crystal	space group	theory	remark	result
La2Ga6Al	P-3m1	r²SCAN	the crystal is unstable	exothermicity of the reaction with Mg(s) 0.96 eV per Mg atom
monoclinic SrGeO3(100)/orthorhombic MoO3(100) interface, fit 2	-	r2SCAN+rVV10 with HSE06 band edges	-	valence band offset ΔEv (positive if lower in MoO3) 1.93 eV; conduction band offset ΔEc (positive if lower in MoO3) 4.00 eV
I4/mmm TiAl3(001) on I-42d MgSiAs2(101)	-	r2SCAN+rVV10	this method failed a lab check: work of separation	work of separation 2.04 J m-2
tetragonal CdZnTe2(001) [zincblende (100)]/tetragonal BaTiO3(100) interface	-	r2SCAN+rVV10	-	work of separation 0.651 J m-2; shortest nearest-neighbor distance across the interface 2.05 Å; interface dipole potential 0.794 eV